Computed values

According to B3LYP-D4/C-PCM with no outer waters, [LaCl2(OH)(H2O)4](aq) (distorted pentagonal bipyramidal, singlet) has a minimum bond length r_min(La–Cl) of 2.923 Å, a longest La–Cl bond of 2.936 Å, a d(La–OH) of 2.281 Å, a shortest lanthanum–water bond length of 2.646 Å and a maximum La–O(water) bond length of 2.684 Å.